Hg4SeS3 (#31) / r2SCAN+rVV10 / calculated density: 7.68 g cm⁻³ / energy relative to competing phases: 42 meV atom⁻¹ / cohesive energy per atom: 2.07 eV/atom / D(EF): 0.00 per eV per atom
Y3Pd2Ag3 (#189) / r2SCAN+rVV10 / calculated density: 7.78 g cm⁻³ / energy relative to competing phases: 15 meV atom⁻¹ / cohesive energy per atom: 4.49 eV/atom / D(EF): 0.68 per eV per atom
Ba3SrLa8F32 (#8), spin polarization neglected / PBE0 / calculated density: 5.26 g cm⁻³
Hf2Ta3Si4 (#62) / r²SCAN / calculated density: 11.49 g cm⁻³ / energy relative to competing phases: 10 meV atom⁻¹ / cohesive energy per atom: 6.94 eV/atom / D(EF): 0.33 per eV per atom
high-pressure monoclinic NbS3 / r2SCAN+rVV10 / calculated density: 4.16 g cm⁻³ / energy relative to competing phases: -37 meV atom⁻¹ / cohesive energy per atom: 4.97 eV/atom / D(EF): 0.11 per eV per atom; vs observed: NbS3 (distorted ZrSe3 type, P-1): density = 4.143 g/cm³
wolframite-type NiMoO4 / r2SCAN+U / calculated density: 5.69 g cm⁻³ / energy relative to competing phases: -65 meV atom⁻¹
Pt7InGe2 (#139) / r²SCAN / calculated density: 16.47 g cm⁻³ / energy relative to competing phases: 4 meV atom⁻¹ / cohesive energy per atom: 5.43 eV/atom / D(EF): 0.34 per eV per atom
CuAu-type NbIr / r2SCAN+rVV10 / calculated density: 15.07 g cm⁻³ / energy relative to competing phases: -3 meV atom⁻¹ / cohesive energy per atom: 7.77 eV/atom / D(EF): 0.74 per eV per atom; vs observed: density = 15.2 g/cm³ (L1_0)